Computed values

tetragonal Pt7Ge2Sb (I4/mmm, No. 139) / r²SCAN / ε_2^inter(0.5 eV): 39 / ε_2^inter(0.75 eV): 41 / ε_2^inter(1 eV): 48 / ε_2^inter(1.25 eV): 57 / ε_2^inter(1.5 eV): 40 / ε_2^inter(2 eV): 22
orthorhombic intermetallic Zr2Rh (Cmcm, No. 63) / r²SCAN / ε_2^inter(3 eV): 15 / ε_2^inter(5 eV): 11
tetragonal Ba2NiAsN (P4/mmm, No. 123) / r²SCAN / ε_2^inter(3 eV): 7.0 / ε_2^inter(5 eV): 5.4
orthorhombic intermetallic Ag2In8Ga3 (Cmmm, No. 65) / r²SCAN / ε_2^inter(3 eV): 6.9 / ε_2^inter(5 eV): 1.5
Ag2Au2Ga3 (C2/m) / r²SCAN / ε_2^inter(0.5 eV): 69 / ε_2^inter(0.75 eV): 56 / ε_2^inter(1 eV): 51 / ε_2^inter(1.25 eV): 45 / ε_2^inter(1.5 eV): 34 / ε_2^inter(2 eV): 22
tetragonal intermetallic Sr2RhZn3Ga4 (P-4m2, No. 115) / r²SCAN / ε_2^inter(0.5 eV): 58 / ε_2^inter(0.75 eV): 58 / ε_2^inter(1 eV): 29 / ε_2^inter(1.25 eV): 28 / ε_2^inter(1.5 eV): 33 / ε_2^inter(2 eV): 13
orthorhombic hafnium copper boride HfCuB (Cmcm, No. 63) / r²SCAN / ε_2^inter(0.5 eV): 13 / ε_2^inter(0.75 eV): 12 / ε_2^inter(1 eV): 12 / ε_2^inter(1.25 eV): 12 / ε_2^inter(1.5 eV): 19 / ε_2^inter(2 eV): 19
V2FeRh3 (Cmmm) / r²SCAN / ε_2^inter(0.5 eV): 45 / ε_2^inter(0.75 eV): 40 / ε_2^inter(1 eV): 45 / ε_2^inter(1.25 eV): 51 / ε_2^inter(1.5 eV): 48 / ε_2^inter(2 eV): 42
orthorhombic intermetallic CaMg6In6 (Immm, No. 71) / r²SCAN / ε_2^inter(3 eV): 9.1 / ε_2^inter(5 eV): 1.8
cubic HfZr3BN3 (Pm-3m, No. 221) / r²SCAN / ε_2^inter(0.5 eV): 53 / ε_2^inter(0.75 eV): 49 / ε_2^inter(1 eV): 17 / ε_2^inter(1.25 eV): 9.3 / ε_2^inter(1.5 eV): 8.3 / ε_2^inter(2 eV): 11
orthorhombic intermetallic CoZn (Pmma, No. 51) / r²SCAN / ε_2^inter(3 eV): 13 / ε_2^inter(5 eV): 9.8
orthorhombic intermetallic Y3Ni4In4 (Immm, No. 71) / r²SCAN / ε_2^inter(3 eV): 12 / ε_2^inter(5 eV): 6.5
tetragonal intermetallic Zr2WNi (P4/mmm, No. 123) / r²SCAN / ε_2^inter(0.5 eV): 68 / ε_2^inter(0.75 eV): 60 / ε_2^inter(1 eV): 47 / ε_2^inter(1.25 eV): 33 / ε_2^inter(1.5 eV): 29 / ε_2^inter(2 eV): 25
LaPO (Cmcm) / r²SCAN / ε_2^inter(3 eV): 4.0 / ε_2^inter(5 eV): 5.2
orthorhombic ytterbium cobalt germanide YbCoGe2 (Cmcm, No. 63) / r²SCAN / ε_2^inter(0.5 eV): 70 / ε_2^inter(0.75 eV): 39 / ε_2^inter(1 eV): 27 / ε_2^inter(1.25 eV): 21 / ε_2^inter(1.5 eV): 16 / ε_2^inter(2 eV): 11
V2CAs (P63/mmc) / r²SCAN / ε_2^inter(3 eV): 9.8 / ε_2^inter(5 eV): 15
Mg2Ni3Ge2 (R3m) / r²SCAN / ε_2^inter(0.5 eV): 67 / ε_2^inter(0.75 eV): 33 / ε_2^inter(1 eV): 24 / ε_2^inter(1.25 eV): 22 / ε_2^inter(1.5 eV): 13 / ε_2^inter(2 eV): 10
Li8Zn2Ge3 (R-3c) / r²SCAN / ε_2^inter(3 eV): 18 / ε_2^inter(5 eV): 7.8
cubic intermetallic Hg3Tl (Pm-3m, No. 221) / r²SCAN / ε_2^inter(3 eV): 11 / ε_2^inter(5 eV): 3.1
tetragonal strontium cobalt silicide SrCoSi (P4/nmm, No. 129) / r2SCAN+rVV10 / ε_2^inter(0.5 eV): 17 / ε_2^inter(0.75 eV): 23 / ε_2^inter(1 eV): 26 / ε_2^inter(1.25 eV): 18 / ε_2^inter(1.5 eV): 15 / ε_2^inter(2 eV): 9.2
tetragonal Zr2Rh2Cu2InAl (P-4m2, No. 115) / r²SCAN / ε_2^inter(0.5 eV): 37 / ε_2^inter(0.75 eV): 13 / ε_2^inter(1 eV): 29 / ε_2^inter(1.25 eV): 31 / ε_2^inter(1.5 eV): 16 / ε_2^inter(2 eV): 10
rhombohedral intermetallic CaMg2Au4Ga (R-3m, No. 166) / r²SCAN / ε_2^inter(0.5 eV): 46 / ε_2^inter(0.75 eV): 61 / ε_2^inter(1 eV): 47 / ε_2^inter(1.25 eV): 37 / ε_2^inter(1.5 eV): 25 / ε_2^inter(2 eV): 21
orthorhombic intermetallic Sr2Zn3Sn (Fmmm, No. 69) / r²SCAN / ε_2^inter(0.5 eV): 58 / ε_2^inter(0.75 eV): 47 / ε_2^inter(1 eV): 31 / ε_2^inter(1.25 eV): 29 / ε_2^inter(1.5 eV): 24 / ε_2^inter(2 eV): 11
trigonal intermetallic AgIn2Sn (P-3m1, No. 164) / r²SCAN / ε_2^inter(0.5 eV): 112 / ε_2^inter(0.75 eV): 59 / ε_2^inter(1 eV): 42 / ε_2^inter(1.25 eV): 48 / ε_2^inter(1.5 eV): 33 / ε_2^inter(2 eV): 14